DFT results

At the PET-OMAD-S (machine-learned potential) level, Sr2Mg2SiGa [P2_1/m] shows a minimum optical phonon frequency ω_min at the Γ point (imaginary modes negative) of 77.64 cm-1. At the SCAN level, Hf2Sn [I4/mcm] (remark: doubtful) shows a density of states within about 0.2 eV of the Fermi energy of 0.330 states/eV per atom. At the r2SCAN level, NbRhCu4 [F-43m] shows an atomic volume of 12.7 Å³ per atom. According to LDA, RuPt2Ni2Ga5 [P4mm] (under an applied pressure of 6 GPa) has a calculated band gap of 0.00 eV. At the PBEsol level, Y2ScAlN4 [C2/m] shows a minimum optical phonon frequency ω_min at the Γ point (imaginary modes negative) of 100.4 cm-1. According to vdW-DF-C09, AuCu4Ag2In2 [C2/m] (remark: doubtful: it includes the strain energy of another functional's geometry) has an E_form of 0.03 eV/atom. According to r2SCAN+D3(BJ), alpha-carbon tetrafluoride [C2/c] (under an applied pressure of 0.5 GPa) has a calculated band gap of 10.60 eV. According to LDA+SOC, RuCoAl2 [P4/mmm] has a density of states within about 0.2 eV of the Fermi energy of 0.679 states/eV per atom.